DFT results

| Compound | Space group | System | Theory | Surface energy per unit area [J m⁻²] |
|---|---|---|---|---|
| Sc<sub>2</sub>O<sub>3</sub> (scandium(III) oxide) | R-3c | (0001) facet | r2SCAN meta-GGA | 1.72 |